DFT results

Mn7GaN2 in P4/mmm, No. 123 | r²SCAN | formation enthalpy: -0.36 eV/atom
Ag2InAlTe4 in I-4, No. 82 | r²SCAN+rVV10 | density ρ: 5.66 g/cm³ | E_hull (compound itself excluded from the hull): 0 meV per atom | cohesive energy E_c: 3.20 eV/atom